1. CoSi₂ [Fm3̄m], cleavage fracture on a (111) plane decorated with Ta_Co substitutional defects, fluorite (C1) structure, 2.05 Ta atoms/nm², i.e. 1 per 4 primitive cells of the cleavage plane, no net charge in the cell, fracture between atomic planes separated by 1.53 Å, both surfaces terminated by Si: r²SCAN rigid decohesion energy at an opening of 0.25 Å 0.383 J m-2, rigid decohesion energy at an opening of 0.45 Å 0.948 J m-2, rigid decohesion energy at an opening of 0.65 Å 1.515 J m-2, rigid decohesion energy at an opening of 0.9 Å 2.103 J m-2, rigid decohesion energy at an opening of 1.4 Å 2.799 J m-2, rigid decohesion energy at an opening of 2.2 Å 3.151 J m-2